Computed values

r²SCAN run on an extra Ru atom in amorphous Si2N2O, charge 0, mean over cells' lowest sites (remark: this method missed its lab check; a learned potential made the glass; the guest binds to a flaw of the glass in some cells) finished: NN distance around Ru = 2.02 Å
r²SCAN run on interstitial Ru in amorphous La2O3, net charge +1, mean of per-cell minimum-energy sites (remark: this method missed its lab check; a learned potential made the glass) finished: NN distance around Ru = 2.03 Å
r²SCAN run on added Ru atom in hydrogenated amorphous silicon carbide with 42% H (SiC:H), net charge -1, mean of per-cell minimum-energy sites (remark: this method missed its lab check; the glass is a bond-switching model) finished: NN distance around Ru = 1.60 Å
r²SCAN run on an extra Ru atom in amorphous Y2Si2O7, charge +1, mean over cells' lowest sites (remark: this method missed its lab check; a learned potential made the glass) finished: NN distance around Ru = 2.04 Å
r²SCAN run on scandium trialuminide in Pm-3m, #221, Ru substituting for Al at the (111) superlattice intrinsic stacking fault (SISF), one half-crystal displaced by 1/3[-1-12] relative to the other finished: nearest-neighbour distance of Ru at the site closest to the fault plane = 2.699 Å, Bader charge on Ru in the bulk-like region far from the fault = -2.50 e, shortest interatomic distance to Ru at a site far from the fault = 2.755 Å, relaxation volume at a bulk-like site far from the fault plane = -2.9 Å³
r²SCAN run on an extra Ru atom in amorphous SiO2 with one OH group to six Si, charge +1, mean over cells' lowest sites (remark: this method missed its lab check; the glass is a bond-switching model) finished: NN distance around Ru = 1.82 Å
PBEsol run on molybdenum in Im-3m, #229, substitutional Ru on the Mo site at the 1/2⟨111⟩ edge dislocation, slip vector 1/2⟨111⟩ on (110), line sense along ⟨112⟩, one defect per 7.7 Å of dislocation length finished: nearest-neighbor distance of Ru at the dislocation core = 2.45 Å, Löwdin charge on Ru at the dislocation core = 0.12 e, lowest-energy site to core center distance = 0.7 Å, percentage excess in Voronoi volume at its preferred site in the pristine core = -3.3 %
r²SCAN run on an extra Ru atom in hydrogenated amorphous carbon (a-C:H) with 36% H, charge +1, mean over cells' lowest sites (remark: this method missed its lab check; the glass is a bond-switching model) finished: NN distance around Ru = 2.05 Å